Task: estimate the RPBE//rev-vdW-DF2 result for the reaction Mo(CH3C(CH2)(CH3)N)((CH3)3CN)(N(CH3)2)2* → Mo((CH3)3CN)(N(CH3)2)2* + CH3C(CH2)(CH3)N* on Mo(321).
Answer: activation barrier from the adsorbed reactant 0.83 eV

Task: estimate the RPBE//rev-vdW-DF2 result for the loss of one F atom from adsorbed AlHF2 to the Ru(0001) surface, leaving AlHF* and F*.
Answer: activation barrier from the adsorbed reactant 1.04 eV and energy of the transition state relative to the gas-phase reactant -0.74 eV

Task: estimate the rev-vdW-DF2 result for the reaction Rh(acac)(CO)2* → Rh(acac)(CO)* + CO* on Rh(111) precovered with 10.2 Si per nm² (1.57 nm² cell, acac: acetylacetonate) (remark: this method missed its lab check on clean surfaces' barriers).
Answer: activation barrier from the adsorbed reactant 0.82 eV and energy of the transition state relative to the gas-phase reactant -2.16 eV

Task: estimate the RPBE//rev-vdW-DF2 result for CH2OH* → HCHO* + H* on the Si-terminated (10-11) surface of hexagonal MoSi2 (remark: the surface itself rearranges).
Answer: activation barrier from the adsorbed reactant 0.63 eV